## Ga-doped Σ3 (112)[1-10] symmetric tilt grain boundary of fcc Cu, one solute atom per 0.63 nm²
r²SCAN results
remark: only its sign was checked against measurements
Rice-Wang strengthening energy per solute atom (positive = strengthening, negative = embrittling), solute left at its as-cleaved site: -0.39 eV
change in work of separation per unit area (solute left in its as-cleaved position): -0.10 J m⁻²

## substitutional Mo on the Ir site at the Σ3 (112)[1-10] symmetric tilt grain boundary of CsCl-type IrAl, one solute atom per 0.88 nm²
RPBE results
remark: not checked against measurements
Rice-Wang strengthening energy per solute atom (positive = strengthening, negative = embrittling), solute left at its as-cleaved site: 1.06 eV

## Sn at the coincidence interface of Ru(0001) with O-terminated α-quartz SiO2(0001), one solute atom per 0.82 nm², matched at 13:4 surface cells, rotated by 13.9°, SiO2 strained by -0.9% and -0.9%
RPBE results
remark: the same calculation in r2SCAN missed its lab check; an idealized interface, with no sites tried inside the SiO2; the fracture surfaces are metastable; the bare oxygen-rich face may have a lower form
change in ideal work of separation per segregant atom, Rice-Wang thermodynamic model, segregant on the Ru fracture surface (negative if embrittling): -1.00 eV

## Ni-doped Σ5 (001) twist grain boundary in bcc Mo, one solute atom per 0.99 nm²
GGA-PBEsol results
remark: only its sign in r2SCAN was checked against measurements
Rice-Wang strengthening energy per solute atom (positive = strengthening, negative = embrittling), solute left at its as-cleaved site: -0.10 eV

## atom of ruthenium in place of silicon at the coincidence boundary between Si-terminated (111) CoSi2 and Ta-terminated (0001) TaN of the WC structure type, one solute atom per 0.86 nm², matched at 7:12 surface cells, rotated by 10.9°, TaN strained by -2.2% and -2.2%
r²SCAN results
remark: this method missed its lab check; an idealized interface, with no sites tried inside the TaN; may depend strongly on the coverage; the conductor would break within itself first
Rice-Wang change in cleavage work per impurity atom (negative when embrittling), impurity left on the CoSi2 side of the cleaved interface: 0.16 eV
change in ideal work of separation per unit area on solute segregation, solute remaining on the CoSi2 surface: 0.03 J m⁻²

## Cu substituting for Co at the Σ3 (112)[1-10] symmetric tilt grain boundary in fluorite CoSi2, one solute atom per 1.04 nm²
r²SCAN results
remark: not checked against measurements; the fracture surfaces are metastable
Rice-Wang embrittlement energy per solute atom, signed negative for embrittlers and positive for cohesion enhancers, solute at its lowest-energy site on either fracture surface: -1.23 eV
areal change in separation energy caused by the solute, for the most favorable site on either fracture surface: -0.19 J m⁻²
solute segregation energy to the free surface of CoSi2, substitutional bulk reference, most favourable site on either fracture surface (negative favours segregation): -1.43 eV